orthorhombic YCrO<sub>3</sub> (yttrium chromite) (Pnma), (100) surface plane, t<sub>film</sub> = 11.0 Å by PBE+U (remark: not the ground state) -> largest spin moment on one atom 2.902 μB
CuP2 (P21/c), neutral P vacancy (4-fold site), 24-atom cell, P-rich by DFT (r2SCAN) -> defect formation energy 2.55 eV
orthorhombic Ti<sub>2</sub>HfCN<sub>2</sub>(010) (Imm2), t<sub>film</sub> = 6.5 Å by DFT (PBEsol) -> work function 3.07 eV
orthorhombic Ge<sub>2</sub>SSe (Pmc2<sub>1</sub>) by DFT (LDA) -> volume 20.9 Å³/atom
GeSiCSn (R3m) by DFT (PBE) -> energy of formation 0.37 eV/atom
orthorhombic Ti<sub>2</sub>CrN<sub>3</sub>(010) (Immm), t<sub>film</sub> = 6.3 Å by DFT (PBEsol) (remark: doubtful: it includes the strain energy of another functional's geometry) -> surface energy 1.40 J/m2
trigonal Hg<sub>3</sub>SeTe<sub>2</sub>(11-20) (P3m1), t<sub>film</sub> = 6.8 Å by DFT (PBEsol) -> computed band gap 0.67 eV
tetragonal MnFeAl<sub>2</sub>Sn<sub>2</sub> (P-4m2) by DFT (PBE) -> density of states within about 0.2 eV of the Fermi level 0.677 states/eV per atom, spin polarisation near the Fermi level -56.89 %, largest spin moment on one atom 2.095 μB
rhombohedral BiSbSeTe<sub>2</sub> (R3m) by optB88-vdW -> shear modulus (Hill average) 18.20 GPa, Young's modulus (Hill average) 45.53 GPa, elastic constant C11 71.44 GPa, elastic constant C12 18.41 GPa, elastic constant C13 19.46 GPa
CoGa, (110)-oriented film, approximately 12 Å thick, with Hf on the outermost Ga sites by DFT (PBE) -> net moment 0.01 μB/atom
GeCSi6 (Cm), (010) surface, 3.7 Å film by MACE-MPA-0 (machine-learned potential) -> surface energy 0.89 J/m2
orthorhombic BiCrS<sub>2</sub>Br<sub>2</sub> (Pmm2) by DFT (LDA) (remark: doubtful: it includes the strain energy of another functional's geometry) -> energy of formation -0.70 eV/atom
orthorhombic CdZn<sub>3</sub>O<sub>4</sub> (Amm2) by DFT (PBEsol) -> bulk modulus 119 GPa
monoclinic PbGe<sub>2</sub>SiO<sub>8</sub> (C2), N replacing O (N<sub>O</sub>) (site 4 of 4), N doping level: 6.25% by PBE+D3 -> computed widest gap near the Fermi level 1.656 eV, computed gap between filled and empty levels 1.614 eV
trigonal CoAgAl (P3m1), Pb replacing Ag (Pb<sub>Ag</sub>), on 1 of 9 sublattice sites by DFT (PBEsol) -> lattice constant a 2.791 Å, lattice constant c 6.347 Å, mean distance from the doped site to its 12 nearest neighbours 2.914 Å, change in volume per atom 3.109 %
monoclinic TaNb<sub>3</sub>AsP<sub>3</sub> (Cm), neutral P-on-Nb antisite defect (P<sub>Nb</sub>) (site 1 of 3), 24-atom host supercell, chemical potentials taken from the elemental phases by PET-OMat-S (machine-learned potential) -> defect formation energy 3.24 eV
Mo3S4Te2, sheet by hybrid DFT (HSE06) (remark: doubtful) -> electron affinity 2.96 eV
tetragonal YInN<sub>2</sub> (P4/mmm) by DFT (LDA) (remark: doubtful) -> density of states within about 0.2 eV of the Fermi level 0.037 states/eV per atom
tetragonal BaSrAg<sub>4</sub>As<sub>4</sub> (I4<sub>1</sub>/amd) by DFT (r2SCAN) (remark: doubtful: it includes the strain energy of another functional's geometry) -> energy of mixing from BaAg2As2 and SrAg2As2 in the I4/mmm structure 6.263 meV/atom
α-hafnium nitride bromide, nanosheet, thickness 1 layer by optB88-vdW -> ionization energy 6.46 eV
trigonal MgCd<sub>2</sub>PAs(11-20) (P3m1), t<sub>film</sub> = 6.3 Å by HSE06@PBE -> computed band gap 0.53 eV
rock salt lithium hydride(001), t<sub>film</sub> = 16.1 Å by DFT (r2SCAN) -> surface energy 0.38 J/m2
trigonal In<sub>2</sub>GaAl<sub>5</sub>N<sub>8</sub> (P3m1), neutral N-site vacancy (V<sub>N</sub>) (site 8 of 8), 48-atom host supercell, chemical potentials taken from the elemental phases by PET-OMat-S (machine-learned potential) -> defect formation energy 3.68 eV
trigonal Na<sub>2</sub>Li<sub>2</sub>Se<sub>3</sub>S (P3m1) by revPBE -> volume 23.7 Å³/atom